Computed values

| formula | symmetry | theory | result |
|---|---|---|---|
| Ba2SrPd | Immm | r2SCAN+rVV10 | elastic constant (C11) 29.8 GPa; elastic constant (C12) 8.8 GPa; elastic constant (C13) 6.2 GPa; elastic constant (C22) 36.8 GPa; elastic constant (C23) 6.5 GPa; elastic constant (C33) 20.1 GPa |
| Ca5Sn3 | I4/mcm | r2SCAN meta-GGA | elastic constant (C11) 72.5 GPa; elastic constant (C12) 23.4 GPa; elastic constant (C13) 20.7 GPa; elastic constant (C33) 46.4 GPa; elastic constant (C44) 24.7 GPa; elastic constant (C66) 39.2 GPa |